DFT results

rhombohedral AlBe₃CuO₅ [R3m]
functional: r2SCAN+U
αV/3 (r2SCAN+U, full QHA, 300 K): 5.3 10⁻⁶/K
degree of cancellation of the positive thermal expansivity contribution by negative-γ phonon modes at T = 300 K (Hubbard-corrected r2SCAN): 2 %
lowest eigenvalue α_min of the thermal expansion tensor (r2SCAN+U, T = 300 K): 4.2 10⁻⁶/K
largest principal coefficient of thermal expansion α_max at 300 K from r2SCAN+U: 5.7 10⁻⁶/K

monoclinic NbCrCa₂O₆ [P2₁/c]
functional: r2SCAN+U
αV/3 (r2SCAN+U, full QHA, 300 K): 8.3 10⁻⁶/K
degree of cancellation of the positive thermal expansivity contribution by negative-γ phonon modes at T = 300 K (Hubbard-corrected r2SCAN): 0.00 %

Nd7Mn9O28 [Pm]
functional: r2SCAN+U
αV/3 (r2SCAN+U, full QHA, 300 K): 7.2 10⁻⁶/K
degree of cancellation of the positive thermal expansivity contribution by negative-γ phonon modes at T = 300 K (Hubbard-corrected r2SCAN): 0.00 %